{"formula": "Al3Zr4", "sg": "P6/mmm", "case": "Zr_Al-V_Al pair", "xc": "r²SCAN", "remark": "not checked against measurements; uses lower magnetic states in which it wasn't relaxed", "activation volume of migration in the basal plane [Å3]": 7.7, "harmonic TST attempt frequency (Vineyard) for basal-plane hops [THz]": 15, "unstable-mode frequency (magnitude) at the saddle point for a jump in the ab plane [THz]": 0.8}
{"formula": "TaSi2", "sg": "P6222", "case": "interstitial Ta", "xc": "r²SCAN", "remark": "not checked against measurements; a lower path may exist", "migration volume along c [Å3]": 1.3, "Vineyard attempt frequency along c [THz]": 67, "absolute value of the imaginary vibrational frequency at the transition state for the jump along the c axis [THz]": 1.2}
{"formula": "CoSi2", "sg": "Fm-3m", "case": "interstitial Co", "xc": "r²SCAN", "remark": "not checked against measurements", "migration volume [Å3]": 6.0, "absolute value of the saddle-point imaginary phonon frequency [THz]": 4.8}
{"formula": "Al3Ni5", "sg": "Cmmm", "case": "Al_Ni-V_Ni pair, with b the longer of the a and b axes", "xc": "r²SCAN", "remark": "not checked against measurements; a lower path may exist", "migration volume ΔV_m along [010] [Å3]": 4.1, "harmonic transition state theory (hTST) attempt frequency for jumps along b [THz]": 20, "magnitude of the imaginary frequency at the saddle point along b [THz]": 3.9}